First-principles data

Within r2SCAN, a (20-25) slab of Tb2FeCo3 (R-3m) is found to have a surface energy σ of 1.58 J/m².

A (0 0 1) slab of Sc3Ag4Al4 (Immm) was studied in LDA, where its surface energy σ equals 1.63 J/m².

A (01-12) slab of Hf2TiN2 (R-3m) was studied in r2SCAN, where its surface energy σ equals 2.23 J/m².

A (0 0 1) slab of CaYMg6 (P4/mmm) was studied in r2SCAN, where its surface energy σ equals 0.74 J/m².